Simulation summary

monoclinic AgNiO2(001) slab in C2/c, No. 15, 5.0 Å film / LDA (remark: doubtful: it includes the strain energy of another functional's geometry) / γ_surf 0.98 J m-2
hexagonal TaWGe(10-10) slab in P-62m, No. 189, 12.2 Å film / HSE06 (remark: doubtful: it includes the strain energy of another functional's geometry) / γ_surf 2.67 J m-2
Ba2PN3 in Cmcm, (110) surface, 16.4 Å film / PBEsol / γ_surf 0.84 J m-2
orthorhombic Rb2MgClBr3(100) slab in Immm, No. 71, 5.0 Å film / r2SCAN / γ_surf 0.18 J m-2
monoclinic NaSO2(001) slab in P2/c, No. 13, 5.8 Å film / MACE-MPA-0 (machine-learned potential) / γ_surf 0.18 J m-2
CaCoGa4 in Pmma, (001) surface, 6.8 Å film / PBEsol / γ_surf 1.05 J m-2
trigonal Ba2CdZnO2S2(11-20) slab in P3m1, No. 156, 10.2 Å film / r2SCAN+rVV10 / γ_surf 0.65 J m-2
tetragonal GdNi4As2(100) slab in P4_2/mnm, No. 136, 7.2 Å film / HSE06 (remark: doubtful: it includes the strain energy of another functional's geometry) / γ_surf 1.23 J m-2
CsIBr2 in R-3m, (10-10) surface, 14.8 Å film / HSE06 / γ_surf 0.07 J m-2
K2LiScCl6 in I4/m, (100) surface, 3.4 Å film / r2SCAN+rVV10 / γ_surf 0.45 J m-2
tetragonal Mg5NiZn4(110) slab in P4/mmm, No. 123, 9.0 Å film / LDA (remark: doubtful: it includes the strain energy of another functional's geometry) / γ_surf 1.00 J m-2
monoclinic AgGaSTe(010) slab in Cc, No. 9, 8.4 Å film / mBEEF (remark: doubtful: it includes the strain energy of another functional's geometry) / γ_surf 0.26 J m-2
hexagonal Mg3ZnAl3(10-10) slab in P6_3/m, No. 176, 13.7 Å film / r2SCAN / γ_surf 0.94 J m-2
V3WRu2 in Cmmm, (010) surface, 12.7 Å film / HSE06 (remark: doubtful: it includes the strain energy of another functional's geometry) / γ_surf 3.17 J m-2
orthorhombic Cs3NaTe4(100) slab in Immm, No. 71, 8.6 Å film / r2SCAN+D3(BJ) / γ_surf 0.29 J m-2
tetragonal Ca2PdH4(100) slab in I4/mmm, No. 139, 5.3 Å film / r2SCAN / γ_surf 1.05 J m-2
triclinic CuTa2O6(001) slab in P-1, No. 2, 5.9 Å film / HSE06 (remark: not the ground state) / γ_surf 1.25 J m-2
β-TiCu4(001) slab, 6.4 Å film / EAM (force field) / γ_surf 1.64 J m-2
Mo4BSi in P4/mcc, (101) surface, 9.2 Å film / r2SCAN / γ_surf 2.66 J m-2
cubic Fr2ScAgCl6(110) slab in Fm-3m, No. 225, 14.7 Å film / HSE06 / γ_surf 0.17 J m-2
1T-PdSe2(11-20) slab, 5.6 Å film / HISS (remark: doubtful: it includes the strain energy of another functional's geometry) / γ_surf 0.77 J m-2
tetragonal La3Ti2N6(101) slab in I4/mmm, No. 139, 11.6 Å film / r2SCAN / γ_surf 1.27 J m-2
tetragonal Na2SrCoO4(100) slab in I-4, No. 82, 14.2 Å film / PBEsol / γ_surf 0.78 J m-2
monoclinic Sc2NO(110) slab in C2/c, No. 15, 9.5 Å film / PBEsol / γ_surf 1.99 J m-2